According to PBEsol on HSE06 geometries, the niobium–oxygen complex (Nb(Hf)–O(i)) in monoclinic HfO2 (charge -2, spin 1/2, about C1 symmetry, nucleus: Hf with 7 O at 2.03 to 2.33 Å, 3.41 Å from the atom with the most spin) (remark: hardly checked against measurements for such a metal; the isotropic part lacks core polarization) has a Hf-177 isotropic HFCC of 9.96 MHz and an axial part (A∥ − A_iso)/2 of the ¹⁷⁷Hf hyperfine tensor of 0.38 MHz.